Within DFT-r2SCAN, a neutral Hg interstitial in Na2HgBr4 (Cmmm) (28-atom cell, from the pure elements) is found to have a formation energy of 0.65 eV.
Within DFT-HSE06, intermetallic SrCuBi(11-20) (R3m) (film 9.1 angstroms in thickness) (remark: doubtful: it includes the strain energy of another functional's geometry) is found to have a surface energy per unit area of 0.63 J/m^2.
Ru4Rh3 (P63/m) was studied in DFT-PBEsol, where its density of states N(E) averaged over approximately E_F ± 0.4 eV equals 1.002 states/eV per atom, its G_H equals 168.7 GPa, its E_Hill equals 431.5 GPa, its elastic tensor component C11 equals 574.8 GPa, its elastic tensor component C12 equals 197.6 GPa and its elastic tensor component C13 equals 183.1 GPa.
Within DFT-HSE06, intermetallic NbAu2(10-10) (P6/mmm) (film 16.0 angstroms in thickness) is found to have a computed energy gap of 0.00 eV.
zirconium palladium oxide (ZrPd2O6) (P-31m) was studied in DFT-r2SCAN, where its computed energy gap equals 1.53 eV.
K2Li2TiSe4 (C222) was studied in DFT-HSE06, where its lattice parameter along the a axis equals 6.105 Å, its lattice parameter b equals 13.32 Å, its c lattice constant equals 6.085 Å, its mass density equals 3.059 g/cm^3, its average nearest-neighbour interatomic distance equals 2.667 Å and its mean nearest-neighbour (NN) distance of potassium for a coordination number of 14 equals 3.776 Å.
intermetallic Pd3Au2AgSn6(100) (C2/m) (film 19.8 angstroms in thickness) was studied in DFT-r2SCAN, where its average nearest-neighbour interatomic distance equals 2.738 Å, its film thickness measured between the outermost atomic centers equals 19.02 Å and its minimum interatomic distance equals 2.608 Å.
The Au_Rh defect in intermetallic VRh2Ga (P4/mmm) (1-in-16 replacement) was studied in DFT-r2SCAN, where its ΔE_sub equals 1.14 eV.
The He_i[0] defect in barium cuprate (BaCuO2) (P3_121) (36-atom supercell, referenced to the pure elements) was studied in SevenNet-0 (machine-learned potential), where its formation energy equals -0.38 eV.
Within DFT-r2SCAN, the V_C[0] defect (site 1 of 2) in GeSiC (Cm) (36-atom simulation cell) is found to have a density of states N(E) averaged over approximately E_F ± 0.4 eV of 0.119 states/eV per atom.
Within r2SCAN+D3(BJ)-ATM, intermetallic Sc3Zr (P6_3/mmc) is found to have an enthalpy of formation of 0.00 eV atom⁻¹.
A neutral V vacancy (site 2 of 2) in V5MnSi2 (P-4m2) (32-atom cell) was studied in DFT-r2SCAN, where its average outward relaxation of the first-neighbor shell around the defect equals 0.004 Å and its greatest distance moved by any host atom equals 0.157 Å.
A neutral Ge-on-As antisite (5-fold site) in Sr2Cu4GeAs3 (P-4m2) (30-atom cell, from the pure elements) was studied in DFT-PBEsol, where its formation energy equals 0.69 eV.
Sr2AgZn (P4/mmm) was studied in DFT (LDA) (remark: without LO-TO splitting), where its highest-frequency Γ mode without LO–TO splitting equals 137 cm-1.
ordered Sc2Co3In0.5Ga0.5 (P-3m1) was studied in PBEsol+SOC, where its largest magnitude of the atomic orbital moment μ_L equals 0.027 Bohr magnetons.
Sc6SnGeS4 (C2/m) was studied in DFT-HSE06 (remark: doubtful: it includes the strain energy of another functional's geometry), where its excess enthalpy over a mechanical mixture of P-3m1 Sc3GeS2 and P-3m1 Sc3SnS2 equals 31.73 meV/atom.
Within rVV10, the Ta_i[0] defect in TaW3S4Se4 (Imm2) (24-atom simulation cell) is found to have a density of states N(E) averaged over approximately E_F ± 0.4 eV of 0.316 states/eV per atom.
Pb substituting for Bi (site 3 of 4) in ScBi4SbTe9 (Cm) (1 in 12) was studied in rVV10, where its ΔE_sub equals 0.09 eV.
CsAgTeCl6(11-20) (P312) (film 10.4 angstroms in thickness) was studied in DFT-PBEsol, where its surface energy per unit area equals 0.18 J/m^2.
Within DFT-r2SCAN, the Nb_Ta defect (site 1 of 2) in hafnium tantalum carbide (HfTa3C4) (I4/mmm) (1-in-12 replacement) is found to have a lattice parameter along the a axis of 4.502 Å, a c lattice constant of 9.002 Å, a mean dopant-site bond length (CN = 6) of 2.264 Å and a volume change per atom of 0.105 %.
intermetallic CuAl5(101) (P4/mmm) (film 13.6 angstroms in thickness) was studied in HISS (remark: doubtful: it includes the strain energy of another functional's geometry), where its surface energy per unit area equals 1.18 J/m^2.
The (110) face of manganese aluminum (MnAl) (Pm-3m) (film 6.2 angstroms in thickness) was studied in HSE12s, where its computed energy gap equals 0.00 eV.
Within DFT-PBEsol, the (101) surface of MgHf4In5 (P4/mmm) (9.2 Å film) is found to have a WF of 3.82 eV.
intermetallic Ta2Mo3 (P4/mmm) was studied in EAM (force field), where its min. optical phonon freq. at Γ (imag. as negative) equals 54.31 cm-1.